Computed values

Formula  Case  Theory  Remark  Lower bound on log₁₀(r_Co,ox/r_SiOCH) for oxidized Co at 150 °C  Upper limit of log10 of the uptake rate on oxidized Co over that on SiOCH at 150 °C
wurtzite CoO(0001) with 5.7 bridging OH per nm² (a model of cobalt's native oxide) versus methylated amorphous SiO2 (a model of SiOCH), with 2.8 Si-CH3 and 1.4 OH per nm²  initial uptake of bis(ethylcyclopentadienyl)ruthenium after the inhibitor acetic acid (100 Pa; a layer with a one-molecule gap in each cell wherever it stays, which leaves SiOCH with none), precursor at 10 Pa  transition-state theory on rev-vdW-DF2//r2SCAN+rVV10 (no better than guessing on published processes)  this method missed its lab check on sticking probabilities; first steps on ideal surfaces, not a film's selectivity; one patch of a glass that a learned potential made; the limits are for a further step that takes 1 s or no time; the slab may have a lower form; this approach missed its lab check on selectivity; this method nearly closes the oxide's gap; uptake on SiOCH may be too high; uptake on oxidised Co may be too low  -5.2  -2.3